Benchmark for KH3F4 (R-3c)

Lattice constant a
- calculated, PBE: 7.434 Å
- experiment: 7.458 Å (173 K)